Calculated properties

PBE+D3(BJ) run on Ge(001) surface, slab thickness 10.0 Å, H-passivated finished: ionization potential = 4.70 eV
DFT-PBEsol run on Al1 N1(10-10) surface, 8.1 Å thick film finished: ionization potential = 5.76 eV; vs experimental value: Al1 N1 (P63mc): ionisation energy 9.5 eV (air-exposed epitaxial film, unchanged after sputter and anneal, synchrotron ARUPS)